Calculated properties

amorphous Si3N4 with 4.3 NH2 and 4.3 NH per nm², reaction [C5HF6O2]* + RuO4 → [C5HF6O2]O2RuO2* at a full inhibitor layer of hexafluoroacetylacetone (enol) (bound by Hhfac + NH2* → C5HO2F6* + NH3; 1.7 per nm²), less one molecule per cell,, 1.16 nm² cell, gas at 10 Pa
functional: transition-state theory on optB88-vdW//r2SCAN+rVV10
remark: not checked against measurements; its edge-sharing tetrahedra may be unusually reactive; one patch of a glass that a learned potential made; the slab has a lower form; with estimated vibrations
activation energy of the reaction from the adsorbed state, from the local Arrhenius slope at 250 °C: 0.75 eV
common logarithm of the forward reaction rate coefficient (per second, from the adsorbed state) at 250 °C: 4.7
log10 of the reverse rate constant in s⁻¹ at 250 °C: 2.4
log10 of the one-way (forward) rate per site in s⁻¹ at 250 °C, with no reverse reaction: 0.7

pristine Ru(0001), reaction Ru(dmbd)(CO)3 → C9H9O3Ru* + H* (by C-H scission; Ru(dmbd)(CO)3 = tricarbonyl(2,3-dimethylbutadiene)ruthenium) at a full inhibitor layer of bis(dimethylamino)dimethylsilane (bound by SiMe2(NMe2)2 → SiC6H17N2* + ½ H2; 1.9 per nm²), 1.57 nm² supercell, gas pressure 10 Pa
functional: transition-state theory on optB88-vdW//r2SCAN+rVV10
remark: not checked against measurements; an unconfirmed saddle; the inhibitors move aside, over an unknown barrier; with estimated vibrations
activation energy of the reaction from the adsorbed state, from the local Arrhenius slope at 250 °C: 1.34 eV
common logarithm of the forward reaction rate coefficient (per second, from the adsorbed state) at 250 °C: -1.2
log10 of the reverse rate constant in s⁻¹ at 250 °C: 6.1
decadic logarithm of the reaction probability per incident molecule at 250 °C: -14.1

methylated amorphous SiO2 (a model of SiOCH), with 2.8 Si-CH3 and 1.4 OH per nm², reaction C-H* + RuO4 → C-(RuO4·H)* at a full inhibitor layer of acetic acid (bound by AcOH + OH* → C2H3O2* + H2O; 0.7 per nm²), 1.45 nm² cell, gas at 10 Pa
functional: transition-state theory on rev-vdW-DF2//r2SCAN+rVV10
remark: not checked against measurements; one patch of a glass that a learned potential made; the slab may have a lower form; with estimated vibrations
activation energy of the reaction from the adsorbed state, from the local Arrhenius slope at 250 °C: 1.14 eV
common logarithm of the forward reaction rate coefficient (per second, from the adsorbed state) at 250 °C: 0.8
log10 of the reverse rate constant in s⁻¹ at 250 °C: 0.7
log10 of the one-way (forward) rate per site in s⁻¹ at 250 °C, with no reverse reaction: -7.0

amorphous Al2O3 with 7.2 OH per nm², reaction O-H* + Mo(NtBu)2(NMe2)2 → O-Mo(NtBu)2(NMe2)* + HNMe2 (Mo(NtBu)2(NMe2)2 = bis(tert-butylimido)bis(dimethylamido)molybdenum) at a full inhibitor layer of acetylacetone (enol) (bound by Hacac + OH* → C5H7O2* + H2O; 3.6 per nm²), 1.11 nm² cell, gas at 10 Pa
functional: transition-state theory on rev-vdW-DF2//r2SCAN+rVV10
remark: not checked against measurements; a surface atom is drawn up, over an unknown barrier; an unconfirmed saddle; crowded by its periodic images; one patch of a glass that a learned potential made; the slab has a lower form; with estimated vibrations
activation energy of the reaction from the adsorbed state, from the local Arrhenius slope at 250 °C: 1.57 eV
common logarithm of the forward reaction rate coefficient (per second, from the adsorbed state) at 250 °C: -5.1